Within r2SCAN+rVV10, Au1 Cl6 Cs2 I1 (space group #139) is found to have a ρ of 3.95 g/cm³, an E_hull (compound itself excluded from the hull) of 25 meV/atom and a cohesive energy per atom of 2.72 eV/atom.

Within r2SCAN+U+rVV10, Cl3 Co1 Tl1 (space group #194) is found to have a V/N of 23.8 Å^3/atom.

Within DFT-r2SCAN, PaScC2 (space group I41/amd) is found to have a ρ of 8.27 g/cm³, an E_hull (compound itself excluded from the hull) of -32 meV/atom, a cohesive energy per atom of 7.02 eV/atom and a density of states at the Fermi level of 0.16 per eV per atom.

Within r2SCAN+rVV10, gorceixite (BaAl3(HPO4)(PO4)(OH)6) (space group #8) is found to have a ρ of 3.44 g/cm³, an E_hull (compound itself excluded from the hull) of -18 meV/atom and a cohesive energy per atom of 5.20 eV/atom. In the lab, it shows a density of 3.41 g/cm³ (gorceixite, calculated from cell, X-ray).